Calculated properties

According to DFT (r2SCAN), substitutional Cu on Si sites at the WSi2(110)/TiN(111) interface (tetragonal WSi2, Ti-terminated TiN) (1 solute per 0.71 nm², 4:9 surface unit cell match, twist angle 0.2°, TiN strain 1.2% and 0.4%) (remark: not checked against measurements; an idealized interface, with no sites tried inside the TiN; the conductor would break within itself first) has a fracture-surface segregation energy of a substitutional solute relative to bulk WSi2, solute on the WSi2 side (negative if bound) of -0.44 eV.